DFT (r2SCAN) predicts that Li2Y2MgHfZr2N7 (R3m) has a density of 6.33 g/cm³, an energy above competing phases of 31 meV/atom, a cohesive energy of 5.94 eV/atom and a states at Fermi level of 0.11 per eV per atom.
DFT (r2SCAN) predicts that Mg4RhPtAgCd (P4/mmm) has a net magnetic moment of 0.0 μB per atom.